DFT results

DFT-PBEsol predicts that Ni$_3$Hg$_2$S$_2$ (R$\bar{3}$m, No. 166) has a resistivity at 300 K of 19.8 μΩ cm. DFT-PBEsol gives SrAgCd (Imm2) a resistivity at 300 K of 19.9 μΩ cm. DFT (r2SCAN) gives MgAg$_2$Zn (Fm$\bar{3}$m, No. 225) a resistivity at 300 K of 4.8 μΩ cm. DFT-PBEsol gives La2IrI (P63/mmc, hexagonal) a resistivity at 300 K of 46.4 μΩ cm. DFT-PBEsol gives YAl$_2$Ge$_2$ (P$\bar{3}$m1, No. 164) a resistivity at 300 K of 16.4 μΩ cm. DFT-PBEsol predicts that LiLaSb$_2$ (P4/nmm, No. 129) has a resistivity at 300 K of 30.0 μΩ cm. DFT (r2SCAN) gives LaRu$_2$GeSi (I4mm, No. 107) a resistivity at 300 K of 18.1 μΩ cm. DFT-PBEsol gives Rh$_3$InSnSb (P$\bar{6}$m2, No. 187) a resistivity at 300 K of 8.7 μΩ cm. DFT (r2SCAN) gives BaCu$_6$P$_2$ (P4/mmm, No. 123) a resistivity at 300 K of 19.4 μΩ cm. DFT (r2SCAN) predicts that Li$_2$CuSn (F$\bar{4}$3m, No. 216) has a resistivity at 300 K of 7.4 μΩ cm. DFT-PBEsol gives La$_2$YBi$_3$Te$_2$ (I4/mmm, No. 139) a resistivity at 300 K of 20.1 μΩ cm. DFT-PBEsol predicts that MoPt (Pmma, No. 51) has a resistivity at 300 K of 20.2 μΩ cm. DFT (r2SCAN) gives YbGa$_3$ (Pm$\bar{3}$m, No. 221) a resistivity at 300 K of 13.3 μΩ cm. DFT (r2SCAN) predicts that LiCuSn (P6$_3$/mmc, No. 194) has a resistivity at 300 K of 15.3 μΩ cm. DFT (r2SCAN) gives Sr$_2$Pd$_4$P$_3$ (I$\bar{4}$m2, No. 119) a resistivity at 300 K of 41.3 μΩ cm. DFT (r2SCAN) gives Y$_2$NiSb$_4$ (P$\bar{4}$m2, No. 115) a resistivity at 300 K of 29.7 μΩ cm.